First-principles data

- α-cristobalite SiO2(101) with 4.9 single silanols per nm², C atom (in C7H9Ru; bonded to 3 H and C) of the adsorbed product of the step O-H* + Ru(EtCp)(dmpd) → O-Ru(EtCp)* + Hdmpd (dmpd = 2,4-dimethylpentadienyl), coverage 0.61 per nm²: r2SCAN ΔSCF on r2SCAN+rVV10 geometries (remark: not checked against measurements; the product may have lower forms) core-level C 1s binding-energy shift (relative to C bonded to 3 H and C in gaseous Ru(EtCp)(dmpd), 1.52 Å from its heavy neighbour) -0.08 eV, initial-state part of the C 1s shift (relative to C bonded to 3 H and C in gaseous Ru(EtCp)(dmpd), 1.52 Å from its heavy neighbour) 0.46 eV, final-state (screening) part of the C 1s shift (relative to C bonded to 3 H and C in gaseous Ru(EtCp)(dmpd), 1.52 Å from its heavy neighbour) -0.54 eV
- the reaction CH3CH2CH2CH3* → CH3CH2CH2CH2* + H* on Ru(0001): optB88-vdW//rev-vdW-DF2 (remark: not checked against measurements) reaction energy (each species adsorbed separately) -0.06 eV
- initially bare bixbyite In2O3(111), after adsorbing 20.3 H per nm², 1.78 nm² cell: RPBE//r2SCAN+rVV10 (remark: a rebuilt layer, which a real surface needn't reach; electrons probably enter the slab's conduction band, so it's sensitive to the cell and method) shift of the vacuum level from the unmodified surface (against the potential deep in the slab) -0.86 eV
- Si(100)-(2×1) with every dimer capped by one OH and one H, the OH groups aligned on one side of the row, surface Si atom (bonded to H and 2 Si, and to O of the adsorbate; 1.4 Å below the adsorbate-free surface's top heavy atom) beside reacted N2O (split into N2 (with no bond to the surface) and O (on Si)), adsorbate coverage of 0.85 per nm²: r2SCAN on r2SCAN+rVV10 geometries (remark: other products may be lower) Bader charge of Si (ground state) 1.51 e, Bader charge of Si (with the core hole, counting its charge) 0.50 e